Computed values

Calculations on ZrTa3Ru4 in Pmmm with r²SCAN yield an interband contribution to ε$_{2}$ at 3 eV of 28 and an interband contribution to ε$_{2}$ at 5 eV of 14.
With r²SCAN, we obtain for HfRhIn in Cmcm an unscreened Drude plasma energy of 3.18 eV, a smallest eigenvalue of the unscreened plasma frequency tensor of 2.92 eV, a lowest plasmon excitation energy of 13.71 eV, a plasmonic figure of merit −ε′/ε″ at 633 nm of 0.01, a solar absorptance α$_{s}$ (opaque) of 44 % and a fraction of daylight transmitted by a 10-nm-thick film of 25 %.
With r2SCAN+U+rVV10, we obtain for NaMnICl2 in P21/m a ΔE$_{hull}$ of 97 meV per atom, a mass density of 2.85 g/cm3 and an energy of formation including the spin-orbit interaction of -1.480 eV atom⁻¹.
With r²SCAN, we obtain for LaCuZnGe$_{2}$ in I$\bar{4}$m2 a reflection dip wavelength λ$_{dip}$ of 560 nm and a reflectivity at the dip wavelength of 51 %.
With r2SCAN+rVV10, we obtain for AuBr2 in P-1 a hole effective mass at 19° from the c axis of 1.4 m_e, a m$_{h}$* (15° from b*) of 2.2 m_e and a hole eff. mass (26° from bc-plane normal) of 4.1 m_e.
With r²SCAN, we obtain for CsAu(SeO4)2 in C2/m an E(VB) − E(VB−1) of 0.41 eV.
Calculations on TlPa2S5 in I4/mcm with r2SCAN+rVV10 yield a Tl 6s orbital occupancy per atom of 1.9, a centroid of the occupied Tl 6s PDOS (E$_{VBM}$ = 0) of -4.31 eV, a Tl 6p orbital occupancy per atom of 0.8, a Pa 6d orbital occupancy per atom of 2.6, a Pa 5f orbital occupancy per atom of 1.7 and a centroid of the occupied Pa 5f PDOS (E$_{VBM}$ = 0) of -1.77 eV.
Calculations on SrZn2Sn2 in I4/mmm with r²SCAN yield an unscreened Drude plasma energy of 5.37 eV, a smallest eigenvalue of the unscreened plasma frequency tensor of 2.26 eV, a lowest plasmon excitation energy of 12.18 eV, a plasmonic figure of merit −ε′/ε″ at 633 nm of 0.10, a solar absorptance α$_{s}$ (opaque) of 36 % and a fraction of daylight transmitted by a 10-nm-thick film of 22 %.
Calculations on Mg$_{2}$RhCu$_{3}$ in R$\bar{3}$m with r²SCAN yield a principal EFG component V$_{zz}$ at the Cu site of -7.42 ×10²¹ V/m², a η$_{Q}$(Cu) of 0.20, a magnitude of e²qQ/h at the Cu site of 39.4 MHz and a Cu NQR frequency ν$_{NQR}$ (highest line) of 19.9 MHz.
Calculations on SrMgCo$_{2}$Ge$_{2}$ in P$\bar{3}$m1 with r²SCAN yield an average QTAIM atomic volume of Sr of 19.9 Å³, an average QTAIM atomic volume of Mg of 5.2 Å³, an average QTAIM atomic volume of Co of 17.4 Å³ and an average QTAIM atomic volume of Ge of 25.2 Å³.
Calculations on Sr$_{6}$N$_{3}$I$_{2}$Cl in P$\bar{3}$m1 with r2SCAN+rVV10 yield an average net Bader charge per Sr atom of 1.42 e, an average net Bader charge per N atom of -2.01 e, an average net Bader charge per I atom of -0.82 e and an average net Bader charge per Cl atom of -0.87 e.
Calculations on vanadium fluorophosphate in P$\bar{1}$ with r2SCAN+U yield a ΔE$_{hull}$ of 6 meV per atom and a mass density of 3.29 g/cm3.